* PbCdSSe (P6_3mc, #186): DFT-PBEsol harmonic mean of the directional hole effective masses 0.765 m_e
* ordered Mg0.75Zn0.25O (Imm2, #44): AM05 theoretical smallest valence-to-conduction band gap at the same k-point 2.834 eV
* CsBaP (P4/nmm, #129): DFT (r2SCAN) CBM effective mass 0.34 m_e
* KAgMgSeS (P-1, #2): DFT-PBEsol CBM effective mass 0.41 m_e